Ag1 Al1 Cl6 Cs2 [Fm3̄m], at the lattice parameters of Cs₂KAlCl₆ | WC | calculated lowest direct band-gap energy E_dir: 2.120 eV
Ti4MoCu3 [P4mm] | hybrid DFT (HSE06) | average DOS within approximately ±0.2 eV of the Fermi level: 0.608 states/eV per atom | GH: 51.85 GPa | Young's modulus E in the Hill approximation: 138.9 GPa | second-order elastic constant C11: 225.8 GPa | second-order elastic constant C12: 90.63 GPa | second-order elastic constant C13: 117.9 GPa
Al3 As1 In1 Sb3 [R3m] | PET-OMAD-S (machine-learned potential) | mean atomic volume: 28.7 Å^3/atom
Cu4 K3 O4 Rb1 [Imm2] | DFT (PBEsol) | E_form: -0.96 eV atom⁻¹
Cs1 Mn1 Na1 Te2 [I4̄m2] | r2SCAN+rVV10 | net magnetization: 1.00 μB/atom
Al1 O6 Sc2 Y1 [R3̄] | DFT (PBEsol) | bulk modulus B0: 157 GPa
HfZrNbTe6 [P3m1], +0.8% biaxial strain in the (0001) plane | vdW-DF3-opt2 | calculated bandgap energy: 0.00 eV
Li4SrP2 [R-3m] | hybrid DFT (HSE06) | calculated lowest direct band-gap energy E_dir: 2.550 eV